DFT results

Crystal & Space group & Functional & Remark & Heat of formation [eV/atom] \\
\hline
Si$_{2}$CO$_{6}$ & C222 & DFT (PBE) & doubtful: it includes the strain energy of another functional's geometry & -2.06 \\
WHfO$_{4}$ & Cmmm & r2SCAN meta-GGA & doubtful: it includes the strain energy of another functional's geometry & -2.74 \\